Simulation summary

- B6C in R-3m: DFT-r2SCAN Δa/a0 in percent at a ΔV/V0 of 1% 0.28, linear strain along c (%) per 1% increase in volume 0.44